When a sheet of WMoO6 (-2% biaxial strain in its plane) is calculated with GGA-PBE, the E<sub>strain</sub> is 12.94 meV per atom and the mean in-plane stress (σ<sub>xx</sub> + σ<sub>yy</sub>)/2 (negative in compression) is -5.530 N/m.